Crystal & System & Method & Remark & Result \\
\hline
H-precovered InN(000$\bar{1}$) & reaction GaCH3(g) + H* → GaH(CH3)* (insertion in a surface bond) at a surface N atom, H on three top atoms in four, 1.30 nm² cell & r²SCAN+rVV10 & not checked against measurements & E$_{ads}$ before reaction (negative = bound) -1.65 eV; E$_{rxn}$ (product vs. separated reactants) -1.51 eV \\
(111) surface of germanium with every outermost atom terminated by a single hydrogen atom & etch step (*Ge)GeHF2 + H2O(g) → *GeH + GeHF2(OH)(g) (H2O breaking the last Ge-Ge back bond), 1.25 nm² cell & HSE06-D3(BJ)//r²SCAN+rVV10 & not checked against measurements & adsorption energy E$_{ads}$ before reaction (negative = exothermic) -0.26 eV; overall reaction energy (isolated reactants to isolated products) 0.45 eV; E(adsorbed products) − E(separated reactants) 0.17 eV; desorption energy of the gas-phase product 0.27 eV \\
bare W(110) surface & reaction AlMe2(OiPr) → AlMe(OiPr)* + Me* (dissociative adsorption), 1.13 nm² cell & RPBE//r²SCAN+rVV10 & not checked against measurements & E$_{ads}$ before reaction (negative = bound) -1.04 eV; E$_{rxn}$ (product vs. separated reactants) -1.24 eV; E(product, best site found) − E(separated reactants) -1.46 eV \\
Si(100)-2×1 covered by NH$_{2}$ and H (one each per dimer), same-side NH$_{2}$ arrangement along the dimer row & reaction N-H* + SiH2Cl2 → N-SiH2Cl* + HCl (first ligand exchange), 1.18 nm² cell & rev-vdW-DF2//r²SCAN+rVV10 & not checked against measurements & E$_{ads}$ before reaction (negative = bound) -0.38 eV \\
diamond(111) with one H on each top C atom & etch step (*C)3CH + NF2(g) → (*C)3C• + NHF2(g) (NF2• taking H), 0.88 nm² cell & r²SCAN+rVV10 & not checked against measurements; a state is metallic, and so sensitive to the k-mesh & adsorption energy E$_{ads}$ before reaction (negative = exothermic) -0.15 eV \\
α-cristobalite SiO$_{2}$(101) slab with 4.9 single Si–OH groups per square nanometer of surface & reaction O-H* + B(OiPr)3 → O-B(OiPr)2* + iPrOH (first ligand exchange), 1.63 nm² cell & HSE06-D3(BJ)//r²SCAN+rVV10 & not checked against measurements & adsorption energy E$_{ads}$ of the reactant (negative = exothermic) -1.03 eV; overall reaction energy ΔE (isolated reactants → isolated products) -0.61 eV; ΔE$_{rxn}$ from separated reactants to products still adsorbed on the surface -1.25 eV; gaseous product desorption energy 0.64 eV \\
hydroxylated MgO(111), with 13.1 bridging OH per nm² & reaction O-H* + SiH3(NiPr2) → O-SiH3* + HNiPr2 (first ligand exchange), 0.91 nm² cell & r²SCAN+rVV10 & not checked against measurements & adsorption energy E$_{ads}$ of the reactant (negative = exothermic) -0.55 eV; overall reaction energy ΔE (isolated reactants → isolated products) -1.20 eV; ΔE$_{rxn}$ from separated reactants to products still adsorbed on the surface -1.67 eV; gaseous product desorption energy 0.47 eV \\
AlN(10-10), with one NH2 on each top Al and one H on each top N & reaction N-AlMe(OiPr)* + NH2 → N-Al(OiPr)(CH2)* + NH3 (hydrogen abstraction by a radical; following N-H* + AlMe2(OiPr) → N-AlMe(OiPr)* + CH4; the grafted Al is bonded to one N and one NH2 of the surface), 0.93 nm² cell & r²SCAN+rVV10 & not checked against measurements & adsorption energy E$_{ads}$ of the reactant (negative = exothermic) -0.42 eV \\
clean GaN(10$\bar{1}$0) surface & etch step *GaCl + Cl2(g) → *GaCl-Cl + Cl (on 1 N), where Cl is shared with Ga (Cl2 splitting its Cl-Cl bond; once the site has reacted with 1 Cl2), 0.99 nm² cell & rev-vdW-DF2//r²SCAN+rVV10 & not checked against measurements & E$_{ads}$ before reaction (negative = bound) -0.75 eV \\
bare hexagonal La2O3(0001) & etch step CH2F2(g) → CH2F (on 1 La and 1 O) + F (on 3 La), with the surface's La-O formed (CH2F2 breaking its C-F bond), 1.20 nm² cell & HSE06-D3(BJ)//r²SCAN+rVV10 & not checked against measurements & adsorption energy E$_{ads}$ before reaction (negative = exothermic) -0.38 eV; energy of reaction (infinitely separated reactants to product) -1.90 eV \\
hydroxylated rutile SnO$_{2}$(110) with 4.7 terminal OH and 4.7 bridging OH per nm² & reaction O-H* + SnBr4 → O-SnBr3* + HBr (first ligand exchange), 1.29 nm² cell & r²SCAN+rVV10 & not checked against measurements; sensitive to the slab's thickness & E$_{ads}$ before reaction (negative = bound) -0.66 eV; reaction energy ΔE, separated reactants → separated products 0.17 eV; reaction energy to the adsorbed product state, referenced to the separated reactants, before desorption -0.18 eV; product desorption energy 0.35 eV \\
adsorbate-free monoclinic ZrO$_{2}$(001) & etch step *ZrCl3 + *O + HCl(g) → *ZrCl3-Cl + *O-H (HCl splitting its H-Cl bond; once the site has reacted with 3 HCl), 1.07 nm² cell & RPBE//r²SCAN+rVV10 & not checked against measurements; the surface is metastable, as it has a lower form & adsorption energy E$_{ads}$ before reaction (negative = exothermic) 0.09 eV \\